Calculated properties

Formula	Symmetry	Case	Functional	Remark	Surface energy [J/m²]
orthorhombic La<sub>2</sub>CdSi	Amm2	(010) surface, film 9.1 angstroms in thickness	LDA	doubtful: it includes the strain energy of another functional's geometry	1.09